Calculated properties

Compound, Functional, Remark, Energy of substitutional H relative to the lowest-energy H configuration there [eV], Relative stability of the H interstitial (energy above the lowest-energy H state there) [eV]
H diffusion along the Σ7 (0001) twist grain boundary in hcp Ru, r²SCAN, this method missed its lab check, 1.61, 0.00